Simulation summary

Compound	Space group	Theory	Result
monoclinic potassium yttrium cadmium telluride KYCd2Te4	C2/m	HSEsol	volume per atom 35 Å³ per atom
GdVO4	I41/amd	r2SCAN+rVV10	rigidity modulus 49 GPa; elastic modulus 131 GPa
monoclinic Eu3B2O6	C2/m	r2SCAN meta-GGA	maximum atomic magnetic moment μ_max 6.76 μB; μ_0M_s 1.71 T; magnitude of the spin polarisation P at the Fermi energy 99 %; FM stabilisation energy against the most favourable competing order 12 meV per magnetic atom
hexagonal protactinium uranium selenide PaU2Se6	P-62m	HSE06 hybrid DFT	E_f -1.7 eV per atom
Ag2Se	P63/m	r2SCAN meta-GGA	net magnetization 0.0 μB/atom
cubic TiMn intermetallic	Pm-3m	r2SCAN meta-GGA	volume per atom 14 Å³ per atom
orthorhombic barium beryllium oxide BaBeO2	Cmce	r2SCAN meta-GGA	incompressibility 107 GPa
triclinic HfMoO7Se	P1	r2SCAN+D4	mh* along the heaviest direction 13.93 m0; hole density-of-states effective mass 6.37 m0; energy separation to the next band at the valence band maximum 0.28 eV; minimum energy spacing between the highest and second-highest valence bands near the band edge 0.18 eV